Calculated properties

r²SCAN run on cubic BAs, K replacing B (KB) finished: Bader charge of the K atom (defect charge 0) = 0.58 e, Bader charge of the K atom (defect charge -1) = 0.59 e, Bader charge of the K atom (defect charge -2) = 0.60 e